First-principles data

Cr(H3SiO4)(H2O)5²⁺ (aq), octahedral, quartet, ligand bound by 1 O, protonated at O ×3; ligand, in any protonation state: silicate / B3LYP-D4/C-PCM with no outer waters / highest harmonic frequency: 3806 cm⁻¹
gaseous SeH(NH2), name: amidohydridoselenium / binary-encounter-Bethe (BEB) theory on Hartree-Fock orbitals with an ωB97M-V threshold (remark: not checked against measurements) / ionization rate constant Kiz for Maxwellian electrons at Te = 2 eV: 3.2e-16 m³/s / ionization rate constant Kiz for Maxwellian electrons at Te = 3 eV: 2.2e-15 m³/s / ionization rate constant Kiz for Maxwellian electrons at Te = 5 eV: 1.2e-14 m³/s / ionization rate constant Kiz for Maxwellian electrons at Te = 10 eV: 5.6e-14 m³/s
borophosphosilicate glass with three B and two P to 14 Si (modelled as Si28B6P4O75), one Ne atom, at one cell's lowest site, centred 2.92 Å from the nearest atom of the undisturbed glass, closest contact Ne to O 2.93 Å / r²SCAN+rVV10 (remark: not checked against measurements; the glass is a bond-switching model) / solution energy (relative to the free gas, negative if bound): -0.15 eV / solution-energy zero-point correction ΔE_ZPE: 0.01 eV
clean (0001) facet of Ru, reaction Hf(NMe2)4 → Hf(NMe2)3* + NMe2* (Hf(NMe2)4 = tetrakis(dimethylamido)hafnium) at a full inhibitor layer of acetylacetone (enol) (bound by Hacac → C5H7O2* + ½ H2; 2.5 per nm²), 1.57 nm² cell, gas at 10 Pa / transition-state theory on optB88-vdW//r²SCAN+rVV10 (remark: not checked against measurements; from a constrained structure, not a true saddle; other bonds change too; the inhibitors move aside, over an unknown barrier; with estimated vibrations) / log10 of the net turnover frequency in s⁻¹ at 150 °C, neglecting competing reactions: -11.6 / log10 of the net turnover frequency in s⁻¹ at 250 °C, neglecting competing reactions: -10.6 / log10 of the net turnover frequency in s⁻¹ at 350 °C, neglecting competing reactions: -10.0
amorphous 5:1:6 indium-gallium-zinc oxide, O atom (bonded to 2 In and 2 Zn; 2.74 Å from the defect) at an O vacancy (charge +2; the missing O was bonded to 2 In and 2 Zn; nearest metals Zn at 2.3 Å, In at 2.4 Å, Zn at 2.5 Å, In at 2.6 Å and Zn at 3.0 Å) / HSE06 on r²SCAN geometries (remark: such values missed their lab check; a learned potential made the glass; the sign means little, as η is near 1) / ¹⁷O NMR quadrupolar coupling parameter C_Q: 1.96 MHz
one Cr atom on free-standing monolayer 1H-WS2 with one W vacancy / RPBE on r²SCAN+rVV10 geometries (remark: the same calculation in r2SCAN+rVV10 missed its lab check) / adsorption energy at the most stable site, relative to the isolated atom (positive = bound): 9.39 eV / energy of the most strongly bound site measured from the adatom state on the pristine sheet: -8.85 eV
amorphous 5:1:3 indium-gallium-zinc oxide, O atom (bonded to 1 In and 3 Zn at 1.98 to 2.16 Å), defect-free, quenched sample 1 / LAK on r²SCAN geometries (remark: such values missed their lab check; a learned potential made the glass; the sign means little, as η is near 1) / ¹⁷O NMR quadrupolar coupling parameter C_Q: -1.67 MHz
ionizing electron–Fe(NO) collision yielding NO⁺ + Fe + 2e in the gas phase / B2GP-PLYP-D3(BJ)//ωB97X-D3(BJ) (remark: not checked against measurements; a ground state's spin is unsure) / thermochemical threshold at 0 K: 9.97 eV
bare Co(0001), surface Co atom (bonded to 9 Co, and to Al of the adsorbate; level with the adsorbate-free surface's top heavy atom; one of 3 alike) beside reacted AlCl3 (split into AlCl (on Co) and 2 × Cl (on Co)), coverage 1.19 per nm² / r²SCAN ΔSCF on r²SCAN+rVV10 geometries (remark: its lab check passed, but had no case like this; other products may be lower; about the mean of a spin-split line) / Co 2p3/2 relative binding energy (substrate line set to zero): -0.03 eV / Co 2p3/2 core-level shift excluding final-state screening, relative to the same line of the substrate: -0.11 eV / relaxation contribution to the Co 2p3/2 chemical shift with respect to the substrate peak: 0.08 eV
Mo(110)/m-HfO2(010)/Mo(110) (+5.6 O/nm²), mean line of the regular Mo atoms inside the electrode in a stack / PBEsol on r²SCAN geometries (remark: one small model of the interface) / SD of the initial-state Mo 3d CLS over atomic sites: 0.03 eV
gaseous GeF3(OH), name: trifluoro(hydroxy)germane / ωB97M-V//ωB97X-D3(BJ) (remark: not checked against measurements) / VIE: 13.60 eV / IE_ad: 12.55 eV / adiabatic electron affinity (AEA): 1.12 eV / first VDE of the corresponding monoanion: 3.39 eV
a-SiO2 with a surface OH coverage of 4.1 per nm², reaction O-[C6H15Si]* + MoO2Cl2 → O-MoOCl2(O[C6H15Si])* at a full inhibitor layer of butyl(dimethylamino)dimethylsilane (bound by SiMe2(nBu)(NMe2) + H* → SiC6H15* + C2H7N; 2.1 per nm²), less one molecule per cell,, 1.45 nm² cell / r²SCAN+rVV10 (remark: an unconfirmed saddle; one patch of a glass that a learned potential made; the slab has a lower form) / shorter of the two reacting Si-O distances at the TS: 1.90 angstrom / longer active Si-O distance in the transition state: 2.06 angstrom / d(Mo–O) of the reacting pair at the TS: 2.39 angstrom
hexagonal La2O3 (space group P-3m1), Mn on La's site, net spin 3 μB at charge +1 and 4 μB at charge 0, in a metastable form at charge +1 / r²SCAN (remark: one charge is never the lowest (negative U); may be a broken-symmetry spin state; one vibration describes it poorly; the host also self-traps holes; from an extrapolated curve; such barriers missed their lab check, and real ones can be far lower) / classical thermal barrier for hole capture from the 1D configuration-coordinate model, starting charge state 0: 0.14 eV / Marcus-theory energy barrier to hole capture, initial charge 0: 0.09 eV
gas-phase dissociation YCl2(NHMe)⁺ → YCl2 + NHMe⁺ (rearranged) / ωB97M-V//ωB97X-D3(BJ) (remark: not checked against measurements) / energy of dissociation at 0 K: 1.65 eV
amorphous SiOCN network in which 11% of the atoms are hydrogen (simulation cell Si40O40N18C10H14), one H2 molecule, at one cell's lowest site, centred 2.55 Å from the nearest atom of the undisturbed glass, closest contact H to H 2.40 Å / r²SCAN on r²SCAN+rVV10 geometries (remark: not checked against measurements; the glass is a bond-switching model) / solution energy (relative to the free gas, negative if bound): -0.05 eV
gaseous SnF2(NH2)2, name: diamidodifluorotin / binary-encounter-Bethe (BEB) theory on Hartree-Fock orbitals with an ωB97M-V threshold (remark: not checked against measurements) / ionization rate constant Kiz for Maxwellian electrons at Te = 2 eV: 9.4e-17 m³/s / ionization rate constant Kiz for Maxwellian electrons at Te = 3 eV: 9.6e-16 m³/s / ionization rate constant Kiz for Maxwellian electrons at Te = 5 eV: 7.8e-15 m³/s / ionization rate constant Kiz for Maxwellian electrons at Te = 10 eV: 5e-14 m³/s